According to r2SCAN+U, Ba3CeCr2O9 in C2 has a hull distance of 67 meV/atom and a density ρ of 6.48 g/cc.

According to r2SCAN+rVV10 shifted to the HSE06 gap, PaCe3Na3S8 in R-3m has a n⊥c (λ = 589 nm) of 2.21 and a RI at 589 nm (along c) of 2.17.

According to DFT (r2SCAN), PtBa4Si3 in Pmm2 has an intensity reflection coefficient at 450 nm of 41 %, an intensity reflection coefficient at 550 nm of 40 %, an intensity reflection coefficient at 633 nm of 40 % and an intensity reflection coefficient at 650 nm of 40 %.

At the r2SCAN+rVV10 shifted to the HSE06 gap level, BiSrSe2F in P4/nmm shows a calculated onset–gap separation (E_onset − E_gap) of 0.00 eV, a direct optical absorption onset E_onset at 10 μm⁻¹ of 1.42 eV, a linear absorption coefficient (direct transitions, 589 nm) of 61 per μm and an ideal PCE at 0.5 μm absorber thickness (direct transitions only) of 31.3 %.

According to r2SCAN+U+rVV10, MnTeF2 in R-3m has a closest Mn–F contact distance of 2.11 Å and a distance between nearest tellurium atoms of 3.23 Å.

According to hybrid DFT (HSE06), C16H16N6 in P21/c has a calculated smallest direct gap of 1.91 eV and a calculated band-gap energy (incl. SOC) of 1.43 eV.

At the r2SCAN+rVV10 level, MnRbAs in P4/nmm shows a hole effective mass in the ab plane of 0.55 mₑ.

According to r2SCAN+rVV10, C12H12N4NiO4 in Fddd has a modulus of elasticity in shear of 4.6 GPa, a modulus of elasticity of 12.8 GPa, a Poisson ratio (ν) of 0.41, a density ρ of 1.70 g/cc, a bulk modulus B of 23.4 GPa and a universal anisotropy factor AU of 11.

At the r2SCAN+rVV10 level, PuK2I4Br2 in C2/m shows a closest Pu–Br contact distance of 2.75 Å, a closest Pu–I contact distance of 2.99 Å and a closest K–Br contact distance of 3.28 Å.

According to DFT (r2SCAN), Zr2MgLa in P4mm has a La 5d PDOS per atom integrated over occupied states of 2.7, a DOS-weighted average of E − EF over occupied La 5d states of -1.23 eV, a La 4f PDOS per atom integrated over occupied states of 0.1, a DOS-weighted average of E − EF over occupied La 4f states of -0.70 eV, a Zr 4d PDOS per atom integrated over occupied states of 3.1 and a DOS-weighted average of E − EF over occupied Zr 4d states of -1.40 eV.

According to DFT (r2SCAN), RhSc2Si in Amm2 has an absorption cross section per unit volume of a small sphere in water from 400 to 700 nm of 17 μm²/μm³ and an absorption cross section per unit volume of a small sphere in water from 700 to 1350 nm of 4.8 μm²/μm³.

At the r2SCAN+rVV10 level, Sn3SeS3 in P21/m shows an atomic volume of 26 Å³ per atom.